First-principles data

At the r²SCAN+rVV10 level, a wurtzite Al₀.₆₇Sc₀.₃₃N(0001) thin-film capacitor with its top and bottom Pt(111) electrodes shorted together (8 cation planes thick, ordered alloy with zigzag chains of the rarer cation, fcc Pt strained to fit the film, abrupt single-domain model, polarized from bottom to top, with one added H atom in the top electrode, one per 55 Å², neutral cell, planes counted from the interface that the polarization points away from) (remark: not checked against measurements) shows an avg. cation Bader charge, cation plane no. 1 of 2.23 e, an avg. cation Bader charge, cation plane no. 2 of 2.23 e, an avg. cation Bader charge, cation plane no. 3 of 2.23 e, an avg. cation Bader charge, cation plane no. 4 of 2.23 e, an avg. cation Bader charge, cation plane no. 5 of 2.23 e and an avg. cation Bader charge, cation plane no. 6 of 2.23 e.